First-principles data

1. clean (110) facet of W, reaction MoCl5 → MoCl4* + Cl* at a full inhibitor layer of methanesulfonic acid (bound by MeSO3H → CH3SO3* + ½ H2; 6.1 per nm²), less one molecule per cell,, 1.48 nm² surface unit cell, gas-phase pressure of 10 Pa: transition-state theory on rev-vdW-DF2//r2SCAN+rVV10 (remark: not checked against measurements; from a constrained structure, not a true saddle; the inhibitors move aside, over an unknown barrier; the product can fall back, so it assumes a further step that takes 1 s; with estimated vibrations) log10 of the site-normalized net reaction rate in s⁻¹ at 250 °C, with competing channels neglected -10.5, log10 of the site-normalized net reaction rate in s⁻¹ at 400 °C, with competing channels neglected -6.4, log10 of the site-normalized net reaction rate in s⁻¹ at 550 °C, with competing channels neglected -5.7
2. B substituting for one Rh atom at a depth of 0.2 Å in Al/Rh-terminated RhAl(110): RPBE on rescaled rev-vdW-DF2 geometries (remark: the same calculation in rev-vdW-DF2 missed its lab check on pure metals) substitution energy of B for Rh (B referenced to gas-phase BH3 minus 3/2 H2, Rh to solid Rh) 2.48 eV, E_seg (vs. equivalent site 4.3 Å deep, negative when this site is preferred) -1.15 eV